DFT results

Task: estimate the r2SCAN+rVV10//rev-vdW-DF2 result for the reaction Ru(dmpd)* → Ru(CH3C(CH2)CHC(CH2)CH2)* + H* on Ru(10-15) (dmpd: 2,4-dimethylpentadienyl) (remark: the same calculation in rev-vdW-DF2 missed its lab check).
Answer: forward activation barrier from the adsorbed reactant 0.56 eV

Q: What does rev-vdW-DF2 give for H transfer to the surface, AlH2(N(CH3)2)* → AlH(N(CH3)2)* + H*, on Mo(110) (remark: this method missed its lab check)?
A: The forward activation barrier from the adsorbed reactant is 0.02 eV and the apparent activation barrier, referenced to the gas-phase reactant is -3.16 eV.

Task: estimate the rev-vdW-DF2 result for AlH2Cl* → AlH2* + Cl* on Ir(111) (remark: this method missed its lab check; a bond is so stretched that an adsorbate may be little more than its pieces; the barrier may be far too high, as the path may not begin at the reactant's lowest pose).
Answer: forward activation barrier from the adsorbed reactant 1.32 eV

Q: What does rev-vdW-DF2 give for the reaction I2* → 2 I* on Al-terminated γ-TiAl(110) (remark: this method missed its lab check; the saddle is mainly another motion than the bond's breaking)?
A: The forward activation barrier from the adsorbed reactant is 0.13 eV and the apparent activation barrier, referenced to the gas-phase reactant is -1.15 eV.

Q: What does rev-vdW-DF2 give for the reaction CCHCHCHC* → CCHCCHC* + H* on Ni(111) (remark: this method missed its lab check)?
A: The forward activation barrier from the adsorbed reactant is 1.23 eV.

Q: What does r2SCAN+rVV10//rev-vdW-DF2 give for the reaction CH3C(CH2)NH2* → CH2C(CH2)NH2* + H* on Si-terminated CoSi2(111) (remark: the same calculation in rev-vdW-DF2 missed its lab check)?
A: The forward activation barrier from the adsorbed reactant is 0.82 eV and the apparent activation barrier, referenced to the gas-phase reactant is -0.59 eV.

Q: What does rev-vdW-DF2 give for the reaction Ta(NH2)I4* → Ta(HI)(NH)I3* on N-terminated ε-TaN(10-11) (remark: this method missed its lab check; the barrier may be far too high, as the path may not begin at the reactant's lowest pose; only an estimate, as no saddle converged; a reactant or product has no intact minimum)?
A: The forward activation barrier from the adsorbed reactant is 3.15 eV.

Q: What does optB88-vdW//rev-vdW-DF2 give for the reaction Hacac* → acac* + H* on Ni/Si-terminated NiSi(111) (Hacac: acetylacetone (enol), acac: acetylacetonate) (remark: the same calculation in rev-vdW-DF2 missed its lab check)?
A: The forward activation barrier from the adsorbed reactant is 0.31 eV and the apparent activation barrier, referenced to the gas-phase reactant is -1.42 eV.